Computed values

| formula | symmetry | method | net magnetic moment [μB/atom] |
|---|---|---|---|
| Gd9C2O6Cl2 | R-3m | DFT (PBE) | 0.00 |